## amorphous form of InGaZnO4, Ga atom (bonded to 4 O; 2.97 Å from the defect) at interstitial H (charge +1; as a hydroxyl; nearest metals Ga at 2.4 Å, Zn at 2.5 Å, Zn at 2.7 Å, Zn at 2.8 Å and Ga at 3.0 Å)
r²SCAN results
remark: not checked against measurements; a learned potential made the glass; without the cell's charged background, about 0.2 eV higher per unit of positive charge; with the core hole its sign may differ
initial-state Ga 1s core-level binding energy shift relative to the Ga average in the defect-free film: -0.17 eV
initial-state Ga 1s core-level binding energy shift relative to the same atom in the defect-free structure: 0.10 eV